First-principles data

zincblende Si0.5Ge0.5, C interstitial (C_i), an ordered alloy, charge +1, spin 1/2, about C2v symmetry, nucleus: Ge with 1 C at 1.88 Å and 2 Si at 2.33 Å, 1.88 Å from the atom with the most spin
functional: hybrid DFT (HSE06)
remark: sensitive to the k-mesh; rough, as it's sensitive to the k-mesh; the isotropic part lacks core polarization
⁷³Ge A-tensor principal component with the smallest absolute value: 13.6 MHz
intermediate-magnitude principal value of the ⁷³Ge hyperfine tensor: 13.9 MHz
largest-magnitude principal value of the ⁷³Ge hyperfine tensor: 14.9 MHz

α-quartz GeO2 in P3121, N atom occupying an O lattice site (NO), charge +1, spin 1, about C1 symmetry, nucleus: Ge with 3 O at 1.71 to 1.72 Å and 1 N at 1.95 Å, 1.95 Å from the atom with the most spin
functional: hybrid DFT (HSE06)
remark: a lower, rearranged state exists; the isotropic part lacks core polarization
⁷³Ge A-tensor principal component with the smallest absolute value: 7.65 MHz
intermediate-magnitude principal value of the ⁷³Ge hyperfine tensor: 7.73 MHz
largest-magnitude principal value of the ⁷³Ge hyperfine tensor: 8.39 MHz

Ge, complex of a vacancy and the O interstitial (V_Ge–O_i), at the measured lattice, charge -1, spin 1/2, about Cs symmetry, nucleus: Ge with 4 Ge at 2.47 to 2.55 Å, 2.55 Å from the atom with the most spin
functional: hybrid DFT (HSE06)
remark: probably depends on the cell's size; sensitive to the k-mesh; the isotropic part lacks core polarization
⁷³Ge A-tensor principal component with the smallest absolute value: -31.5 MHz
intermediate-magnitude principal value of the ⁷³Ge hyperfine tensor: -32.6 MHz
largest-magnitude principal value of the ⁷³Ge hyperfine tensor: -38.0 MHz